Computed values

gaseous N2⁺, doublet, cation of: nitrogen by ωB97X-D3(BJ) => Hirshfeld atomic charge of each N 0.50 e, Hirshfeld spin density on each nitrogen atom 0.50
gas-phase dissociative electron attachment e⁻ + TiF(NMe2) → TiF + NMe2⁻ by B2GP-PLYP-D3(BJ)//ωB97X-D3(BJ) (remark: not checked against measurements) => thermodynamic energy threshold E_thr at 0 K 3.14 eV
gaseous TiOCl2, name: dichlorooxotitanium by ωB97X-D3(BJ) => harmonic wave number ν̃ of vibration 1 of 6 in order of increasing energy 58 1/cm, harmonic wave number ν̃ of vibration 2 of 6 in order of increasing energy 117 1/cm, harmonic wave number ν̃ of vibration 3 of 6 in order of increasing energy 224 1/cm, harmonic wave number ν̃ of vibration 4 of 6 in order of increasing energy 402 1/cm, harmonic wave number ν̃ of vibration 5 of 6 in order of increasing energy 535 1/cm, harmonic wave number ν̃ of vibration 6 of 6 in order of increasing energy 1140 1/cm
the gas-phase dissociative electron attachment e⁻ + Ta(NtBu)(NH2) → Ta(NH2)⁻ + NtBu by PBE0-D3(BJ)//ωB97X-D3(BJ) (remark: not checked against measurements) => thermodynamic energy threshold E_thr at 0 K 5.51 eV
Ti(NH3)I3 adsorbed on N/Ti-terminated TiN(100) by RPBE//rev-vdW-DF2 (remark: the same calculation in rev-vdW-DF2 missed its lab check) => formation energy (reference phases: Ti(s), HI(g), NH3(g), H2(g)) -4.92 eV
cubic zinc-blende Zn0.67Mg0.33O with Sn substituted on 2.08% of the cation sites and 2.08% of the cation sites left vacant for charge compensation, stress-free, Zn30Mg16SnO48 SQS supercell, one configuration by r²SCAN+rVV10 (remark: the same calculation in HSE06 missed its lab check) => computed band gap (counting any defect levels) 1.42 eV
gas-phase dissociation InBr3(OMe2)⁺ → InBr2(OMe2) + Br⁺ by ωB97M-V//ωB97X-D3(BJ) (remark: not checked against measurements) => energy change on dissociation at 0 K 5.67 eV
a-SiO2 with a low mass density, one HCl molecule, at the migration bottleneck of one glass model, inside a ring with 8 Si and 8 O members, centred 2.79 Å from the nearest atom before gas insertion, tightest contact 1.77 Å from guest H to host O by r²SCAN on r²SCAN+rVV10 geometries (remark: not checked against measurements; the glass is a bond-switching model; the top is approximate, as no saddle converged) => overall permeation barrier along the optimal minimum-energy path (MEP) through the glass, referenced to the isolated gas species 0.14 eV, overall diffusion barrier along the optimal minimum-energy path (MEP) through the glass, referenced to the lowest-energy site 0.37 eV
SiCl2F–NiSi(010) adsorption system (nickel/silicon surface termination, Miller indices in the b < a < c setting) by rev-vdW-DF2 => nearest-neighbor distance from adsorbate Si to surface Si 2.34 angstrom, closest Cl(ads)–Ni(surf) contact 2.55 angstrom, intramolecular F–Si bond length of the adsorbed species 1.60 angstrom, longest silicon-chlorine bond length in the adsorbate 2.12 angstrom
the gas-phase reaction CoCp(CO)2 + C6H5OH → Co(OC6H5)(CO)2 + CpH, second reactant: a molecular model of a phenolic hydroxyl; surface modeled: an oxidised carbon mask, or a resist by transition-state theory with Eckart tunneling on PBE0-D3(BJ)//ωB97X-D3(BJ) (remark: not checked against measurements; needs a change of spin, so may be far slower) => log10 k_HPL (triplet pathway, T = 100 °C, k in cm³/molecule/s) -26.6, log10 k_HPL (triplet pathway, T = 200 °C, k in cm³/molecule/s) -24.1, log10 k_HPL (triplet pathway, T = 300 °C, k in cm³/molecule/s) -22.4, log10 k_HPL (triplet pathway, T = 400 °C, k in cm³/molecule/s) -21.2
monoclinic HfO2 (P21/c, No. 14), point defect Cu_Hf, charge -1, spin 1, about C1 symmetry, nucleus: O with 1 Cu at 1.95 Å and 2 Hf at 2.05 to 2.06 Å, 1.95 Å from the atom with the most spin by DD-PBE0 on HSE06 geometries (remark: the ground state is unsure) => a_iso(¹⁷O) -28.6 MHz, electron–nuclear dipolar coupling constant T for ¹⁷O (A∥ = A_iso + 2T) -24.5 MHz, ¹⁷O quadrupole coupling constant -5.80 MHz, N↑ − N↓ in the atom's Voronoi cell 0.290 electrons
diamond cubic Si, Au_Si-B_Si, charge 0, spin 1, about C1 symmetry, nucleus: Si with 3 Si at 2.34 to 2.38 Å and 1 Au at 2.48 Å, 4.06 Å from the atom with the most spin by PBEsol on HSE06 geometries (remark: the ground state is unsure; the isotropic part lacks core polarization) => isotropic part of the ²⁹Si hyperfine tensor -39.6 MHz, ²⁹Si anisotropic hyperfine parameter b (with A∥ = a + 2b) -8.91 MHz
a-Al2O3 with a surface OH coverage of 7.2 per nm², reaction O-[C2H5]* + MoO2Cl2 → O-MoO2Cl* + [C2H5]Cl at a full inhibitor layer of iodoethane (bound by EtI + H* → C2H5* + HI; 4.5 per nm²), surface cell area 1.11 nm² by ωB97M-V//r²SCAN+rVV10 (remark: not checked against measurements; one patch of a glass that a learned potential made; the slab has a lower form) => reaction energy before product desorption, relative to the separated reactants -1.05 eV, energy of the separated products relative to the separated reactants -1.13 eV
neutral Ca atom interacting with a neutral Kr atom in vacuum, lowest state found, E(AB) − E(A) − E(B) by scalar-relativistic LDA (remark: not checked against measurements) => interaction energy at a separation of 0.6 Å 741.9 eV, interaction energy at a separation of 0.7 Å 463.9 eV, interaction energy at a separation of 0.8 Å 304.2 eV, interaction energy at a separation of 0.9 Å 202.4 eV, interaction energy at a separation of 1 Å 135.7 eV, interaction energy at a separation of 1.1 Å 92.47 eV
low-density a-InGaZnO4 (ρ = 5.24 g/cm³), O atom (bonded to 1 In, 1 Ga and 1 Zn; 2.92 Å from the defect) at an O vacancy holding two H (charge 0; as two H on metals; the missing O was bonded to 1 In, 1 Ga and 1 Zn; nearest metals Ga at 1.7 Å, Zn at 1.8 Å, In at 2.7 Å, Zn at 2.8 Å and In at 3.5 Å) by r²SCAN (remark: not checked against measurements; a learned potential made the glass; with the core hole its sign may differ) => ΔE_B(O 1s, initial state) with respect to the pristine-film O average -0.09 eV, O 1s binding energy shift in the initial-state approximation, relative to the same atom without the defect 0.07 eV
Ge-substituted InGaZnO4 (R3m, 25% of the In sublattice, 3.1×10²¹ cm⁻³), gallium and zinc occupying different crystal layers, neutral dopant superlattice, r2SCAN cell parameters of the undoped host, SOC excluded by LAK on r²SCAN geometries (remark: the same calculation in HSE06 missed its lab check) => conductivity effective mass along c (pristine host, rigid-band model, same electron density) 0.960 m0, Drude effective mass transverse to the c axis of the dopant-free host with the same number of electrons in rigid bands 0.555 m0